Simulation summary

| Formula | Symmetry | Functional | Refractive index at long wavelengths | Electronic permittivity | Refractive index at 589 nm | Birefringence at long wavelengths | Birefringence at 589 nm | Onset of direct absorption at 1 per μm [eV] |
|---|---|---|---|---|---|---|---|---|
| Ag8SiS6 | Pna21 | r2SCAN shifted to the HSE06 gap | 2.69 | 7.23 | 3.01 | 0.042 | 0.040 | 1.83 |
| HgRb$_6$Se$_4$ | #186 | r2SCAN+rVV10 shifted to the HSE06 gap | 2.04 | 4.17 | 2.26 | 0.013 | 0.020 | 2.26 |